Computed values

Task: estimate the r²SCAN+rVV10 result for CsRb₃Te₃S₃ [No. 1].
Answer: density ρ 4.11 g/cm3 and cohesive energy Ec 2.96 eV atom⁻¹

Q: What does r2SCAN give for K₂Ag₂Au [No. 71]?
A: The density ρ is 5.80 g/cm3, the E_hull (compound itself excluded from the hull) is 18 meV atom⁻¹, the cohesive energy Ec is 2.30 eV atom⁻¹ and the electronic DOS g(EF) is 0.23 per eV per atom.

Task: estimate the r2SCAN result for HgSi₂O₅ [No. 130].
Answer: density ρ 4.05 g/cm3, E_hull (compound itself excluded from the hull) 74 meV atom⁻¹ and cohesive energy Ec 5.29 eV atom⁻¹

Q: What does LDA give for rhodium ditelluride [No. 164]?
A: The density ρ is 8.67 g/cm3, the E_hull (compound itself excluded from the hull) is 36 meV atom⁻¹ and the electronic DOS g(EF) is 0.52 per eV per atom.
Experiment gives RhTe2 (P-3m1) a density of 8.26 g/cm³ (X-ray density).

Q: What does r2SCAN give for KSrBi [No. 62]?
A: The density ρ is 4.42 g/cm3, the E_hull (compound itself excluded from the hull) is -41 meV atom⁻¹ and the cohesive energy Ec is 2.53 eV atom⁻¹.

Q: What does r²SCAN+U give for BaSrCu₄O₄ [No. 119]?
A: The density ρ is 5.80 g/cm3 and the E_hull (compound itself excluded from the hull) is 9 meV atom⁻¹.

Q: What does r2SCAN give for Ta₃V₃C [No. 123]?
A: The density ρ is 11.65 g/cm3, the E_hull (compound itself excluded from the hull) is 178 meV atom⁻¹, the cohesive energy Ec is 6.69 eV atom⁻¹ and the electronic DOS g(EF) is 0.91 per eV per atom.

Q: What does r2SCAN give for Rh3AlBi2 [P63/mcm]?
A: The density ρ is 10.39 g/cm3, the E_hull (compound itself excluded from the hull) is 345 meV atom⁻¹, the cohesive energy Ec is 4.23 eV atom⁻¹ and the electronic DOS g(EF) is 0.33 per eV per atom.

Task: estimate the r²SCAN+rVV10 result for CsLiGaF5 [C2/c].
Answer: density ρ 4.30 g/cm3, E_hull (compound itself excluded from the hull) 25 meV atom⁻¹ and cohesive energy Ec 4.32 eV atom⁻¹

Task: estimate the r2SCAN result for TiGe₇O₁₆ [No. 65].
Answer: density ρ 5.95 g/cm3, E_hull (compound itself excluded from the hull) 5 meV atom⁻¹ and cohesive energy Ec 5.22 eV atom⁻¹

Q: What does r2SCAN give for Li₆Cu₁₆Si₇ [No. 225]?
A: The density ρ is 5.53 g/cm3, the E_hull (compound itself excluded from the hull) is -25 meV atom⁻¹, the cohesive energy Ec is 3.82 eV atom⁻¹ and the electronic DOS g(EF) is 0.31 per eV per atom.

Task: estimate the r2SCAN result for Ba₈Be₂₄O₃₁ [No. 174].
Answer: density ρ 4.34 g/cm3, E_hull (compound itself excluded from the hull) 32 meV atom⁻¹ and cohesive energy Ec 5.98 eV atom⁻¹

Task: estimate the r2SCAN result for LaMg₂TaN₄ [No. 152].
Answer: density ρ 6.01 g/cm3, E_hull (compound itself excluded from the hull) 46 meV atom⁻¹ and cohesive energy Ec 5.64 eV atom⁻¹

Q: What does r2SCAN give for K2GeH2 [P-1]?
A: The density ρ is 1.60 g/cm3, the E_hull (compound itself excluded from the hull) is 139 meV atom⁻¹, the cohesive energy Ec is 2.17 eV atom⁻¹ and the electronic DOS g(EF) is 0.22 per eV per atom.

Q: What does optB88-vdW give for AlAsSe3 [Cmc21]?
A: The density ρ is 4.45 g/cm3 and the E_hull (compound itself excluded from the hull) is 29 meV atom⁻¹.

Q: What does r²SCAN+U give for CmTiMoO₆ [No. 33]?
A: The density ρ is 7.42 g/cm3 and the E_hull (compound itself excluded from the hull) is 14 meV atom⁻¹.

Task: estimate the r2SCAN result for AlSnF₅ [No. 14].
Answer: density ρ 4.13 g/cm3, E_hull (compound itself excluded from the hull) 17 meV atom⁻¹ and cohesive energy Ec 4.83 eV atom⁻¹

Q: What does r2SCAN give for AcTaO₄ [No. 14]?
A: The density ρ is 8.39 g/cm3 and the cohesive energy Ec is 7.25 eV atom⁻¹.

Task: estimate the r2SCAN result for Sc₃S₄ [No. 166].
Answer: density ρ 3.01 g/cm3, E_hull (compound itself excluded from the hull) 114 meV atom⁻¹, cohesive energy Ec 5.50 eV atom⁻¹ and electronic DOS g(EF) 0.28 per eV per atom

Task: estimate the r2SCAN result for LiHoMgWN₄ [No. 33].
Answer: density ρ 6.67 g/cm3 and E_hull (compound itself excluded from the hull) 14 meV atom⁻¹

Task: estimate the r²SCAN+rVV10 result for GaSbHBr [No. 156].
Answer: density ρ 4.21 g/cm3, E_hull (compound itself excluded from the hull) 100 meV atom⁻¹ and cohesive energy Ec 2.67 eV atom⁻¹

Q: What does optB86b-vdW give for Cd(ClO₄)₂ [No. 164]?
A: The density ρ is 3.19 g/cm3 and the E_hull (compound itself excluded from the hull) is 289 meV atom⁻¹.

Q: What does r²SCAN+rVV10 give for PtGaSe₃ [No. 164]?
A: The density ρ is 7.32 g/cm3, the E_hull (compound itself excluded from the hull) is 36 meV atom⁻¹ and the cohesive energy Ec is 3.98 eV atom⁻¹.

Q: What does r²SCAN+rVV10 give for PtGeSe [P213]?
A: The density ρ is 10.46 g/cm3, the E_hull (compound itself excluded from the hull) is 21 meV atom⁻¹ and the cohesive energy Ec is 4.90 eV atom⁻¹.
Experimentally, PtGeSe (orthorhombic, Pca21) has a density of 10.52 g/cm³ (X-ray density).